Computed values

According to v2-sregTM, CsCl-type tin telluride (8 GPa) has a density of states within about 0.2 eV of the Fermi level of 0.607 states/eV per atom and a mean Fermi velocity of 9.504 10⁵ m/s.
According to LDA, tetragonal SrAuBi [#129] has a density of states within about 0.2 eV of the Fermi level of 0.208 states/eV per atom.
At the rev-vdW-DF2 level, orthorhombic YAg [#63] shows a density of states within about 0.2 eV of the Fermi level of 0.919 states/eV per atom and a mean Fermi velocity of 3.069 10⁵ m/s.
At the HISS+SOC level, Nb3SnGe5 [C2] (on the lattice of V3SnGe5) shows a density of states within about 0.2 eV of the Fermi level of 0.301 states/eV per atom.
At the r2SCAN+SOC level, trigonal In2SiSTe2 [#156] shows a density of states within about 0.2 eV of the Fermi level of 0.235 states/eV per atom.
At the HSE06 level, Mg3Pt2Sn2 [R-3m] shows a density of states within about 0.2 eV of the Fermi level of 0.266 states/eV per atom.
At the LAK level, rhombohedral nickel monoaluminide [#166] shows a density of states within about 0.2 eV of the Fermi level of 0.415 states/eV per atom and a mean Fermi velocity of 6.077 10⁵ m/s.
According to PBEsol, rhombohedral In2Ga2Sb3As [#160] has a density of states within about 0.2 eV of the Fermi level of 0.075 states/eV per atom.
At the PBEsol+SOC level, tetragonal BaIrPb [#129] (4 GPa) shows a density of states within about 0.2 eV of the Fermi level of 0.717 states/eV per atom.
At the r2SCAN level, rhombohedral Cd4SnO5 [#160] (8 GPa) shows a density of states within about 0.2 eV of the Fermi level of 0.098 states/eV per atom.
According to optPBE-vdW, monoclinic W4CuAgGa2 [#6] (ε_biax = +3% in the (001) plane, all other strains zero) has a density of states within about 0.2 eV of the Fermi level of 0.443 states/eV per atom.
According to r2SCAN, tetragonal Co2PtPd [#123] (uniaxial ε_[001] = +1%, ε_⊥ = 0) has a density of states within about 0.2 eV of the Fermi level of 0.785 states/eV per atom, a spin polarisation near the Fermi level of -62.85 %, a largest spin moment on one atom of 2.171 μB, an orbital moment of the most magnetic element of 0.103 μB and a uniaxial stress, positive in tension of 2.897 GPa.